According to r2SCAN meta-GGA, BiZn2SbO6 (R3, rhombohedral) has a total (electronic + ionic) dielectric constant of 27.7.

At the r2SCAN meta-GGA level, SrLa2O4 (Fd-3m, cubic) shows a total (electronic + ionic) dielectric constant of 16.8.

According to r2SCAN and r2SCAN+rVV10, Ba3Al3P5 (R-3c, rhombohedral) has a total (electronic + ionic) dielectric constant of 15.5.

According to r2SCAN and r2SCAN+rVV10, rubidium cadmium tribromide (Pnma, orthorhombic) has a total (electronic + ionic) dielectric constant of 7.3.

At the r2SCAN and r2SCAN+rVV10 level, antifluorite disodium selenide (Fm-3m, cubic) shows a total (electronic + ionic) dielectric constant of 6.3.

According to r2SCAN+U and HSE06, KUSi2O7 (P4/mbm, tetragonal) has a total (electronic + ionic) dielectric constant of 9.2.

At the r2SCAN meta-GGA level, Li4SeO5 (C2/c, monoclinic) shows a total (electronic + ionic) dielectric constant of 8.2.

At the r2SCAN meta-GGA level, potassium tellurate(IV) (P-3, trigonal) shows a total (electronic + ionic) dielectric constant of 6.6.

At the r2SCAN meta-GGA level, 8H-ZnS (P63mc) shows a total (electronic + ionic) dielectric constant of 8.5. Measurements on ZnS (zincblende, F-43m) find a static permittivity of 8.1.

At the PBEsol+U level, Ag3AuF12 (P-1) shows a total (electronic + ionic) dielectric constant of 7.3.

According to r2SCAN meta-GGA, ordered Sr0.5Ca0.5Ga2O4 (Imm2, orthorhombic) has a total (electronic + ionic) dielectric constant of 13.5.

According to r2SCAN meta-GGA, Cu2MgO4 (I41/a, tetragonal) has a total (electronic + ionic) dielectric constant of 15.5.

At the r2SCAN and HSE06 level, Sr5Ru4O15 (P-3c1) shows a total (electronic + ionic) dielectric constant of 24.1.

According to r2SCAN meta-GGA, SrBiGaO5 (C2/c, monoclinic) has a total (electronic + ionic) dielectric constant of 15.8.

According to r2SCAN meta-GGA, Cu2CdSiTeSe3 (Cm, monoclinic) has a total (electronic + ionic) dielectric constant of 11.7.

At the r2SCAN and HSE06 level, CuTi2O5 (C2/c, monoclinic) shows a total (electronic + ionic) dielectric constant of 26.1.